First-principles data

Within WC, NiAg₃ [Pm3̄m] (remark: doubtful) is found to have a DOS near EF (about ±0.2 eV) of 0.565 states/eV per atom.

Within PW91, the (111) surface of Pt [Fm-3m] (4.6 Å film) is found to have a DOS near EF (about ±0.2 eV) of 2.277 states/eV per atom.

The (11-20) surface of CoNiGeSi3 [R3m] (7.6 Å film) was studied in PBEsol, where its DOS near EF (about ±0.2 eV) equals 0.450 states/eV per atom.

PdTeSe(112̄0) [P3m1] (film thickness 9.8 Å) was studied in LDA, where its DOS near EF (about ±0.2 eV) equals 0.291 states/eV per atom.

Within optB88-vdW, NbWGeSi3 [Amm2] is found to have a DOS near EF (about ±0.2 eV) of 0.266 states/eV per atom.

Within PBE+rVV10L, Nb₂VCN₂(0 0 1) [I4/mmm] (film thickness 20.0 Å) is found to have a DOS near EF (about ±0.2 eV) of 0.543 states/eV per atom.

Within LDA, NiB [Cmcm] is found to have a DOS near EF (about ±0.2 eV) of 0.283 states/eV per atom and an average Fermi velocity of 4.583 10⁵ m/s.

Within PBEsol, ZrSi2-type HfGe₂(0 0 1) (film thickness 5.6 Å) is found to have a DOS near EF (about ±0.2 eV) of 0.476 states/eV per atom.

Within r²SCAN+rVV10, the (001) surface of ε-Ti2N [P42/mnm] (4.5 Å film) is found to have a DOS near EF (about ±0.2 eV) of 1.021 states/eV per atom.

Within PBEsol, SnCdTe₂(112̄0) [R3̄m] (film thickness 6.5 Å) is found to have a DOS near EF (about ±0.2 eV) of 0.339 states/eV per atom.

Within PBEsol, TiIn [P4/mmm] is found to have a DOS near EF (about ±0.2 eV) of 0.790 states/eV per atom and an average Fermi velocity of 3.710 10⁵ m/s.

Ni₂GeSi(0 1 0) [Pmc2₁] (film thickness 5.6 Å) was studied in revPBE, where its DOS near EF (about ±0.2 eV) equals 0.652 states/eV per atom.

Within PBEsol, FeCoPd(1 1 0) [I4mm] (film thickness 5.8 Å) is found to have a DOS near EF (about ±0.2 eV) of 1.083 states/eV per atom, a spin polarisation of the electronic states near the Fermi level of -70.48 % and a highest spin moment of any atom of 2.946 μ_B.

SrPd₂Ge₂ [I4/mmm] was studied in PBEsol, where its DOS near EF (about ±0.2 eV) equals 0.556 states/eV per atom.

Within PBEsol, NaSn₂(1 0 0) [Fmmm] (film thickness 4.7 Å) (remark: doubtful) is found to have a DOS near EF (about ±0.2 eV) of 0.487 states/eV per atom.

Within PBE, a (010)-oriented slab of PdSn (~8 Å thick) is found to have a DOS near EF (about ±0.2 eV) of 0.449 states/eV per atom.

Within PBEsol, MgAg₃(1 0 0) [I4/mmm] (film thickness 4.1 Å) is found to have a DOS near EF (about ±0.2 eV) of 0.378 states/eV per atom.

HfTiSi₂(1 0 0) [Pmn2₁] (film thickness 7.4 Å) was studied in vdW-DF-cx, where its DOS near EF (about ±0.2 eV) equals 0.582 states/eV per atom.

Within PBEsol, the (001) surface of rock-salt ZrN [Fm-3m] (15.9 Å film) is found to have a DOS near EF (about ±0.2 eV) of 0.326 states/eV per atom.

Within LDA, TaAsBr [R3m] is found to have a DOS near EF (about ±0.2 eV) of 0.972 states/eV per atom and an average Fermi velocity of 2.082 10⁵ m/s.

The (001) surface of AuCuSn2 [Pnnm] (8.6 Å film) was studied in PBEsol, where its DOS near EF (about ±0.2 eV) equals 0.363 states/eV per atom.

SiTiN₂(112̄0) [R3̄m] (film thickness 8.3 Å) was studied in PBE, where its DOS near EF (about ±0.2 eV) equals 0.392 states/eV per atom.

FePtNi₂(1 1 0) [Pmmm] (film thickness 4.2 Å) was studied in PBEsol, where its DOS near EF (about ±0.2 eV) equals 1.046 states/eV per atom, its spin polarisation of the electronic states near the Fermi level equals -56.66 % and its highest spin moment of any atom equals 2.970 μ_B.

L11 NiCu(101̄0) (film thickness 5.0 Å) was studied in PW91, where its DOS near EF (about ±0.2 eV) equals 1.045 states/eV per atom, its spin polarisation of the electronic states near the Fermi level equals -55.56 % and its highest spin moment of any atom equals 0.648 μ_B.